First-principles data

Compound & System & Functional & Remark & Average length of the stretching bonds [Å] & Cartesian interatomic force constant along the bond [eV/Å²] \\
\hline
Si(001)-(2×1) surface terminated with hydrogen except at the reaction site & band of the Ge-Si stretch of SiH3 bonded to Ge (one mode per cell) at the reacting site after the step SiH3CH3(g) → SiH3* + CH3* (at the two atoms of one dimer (bare Ge and bare Ge)), 2.4 nm² cell & r²SCAN+rVV10 & the product may have lower forms & 2.370 & 8.6 \\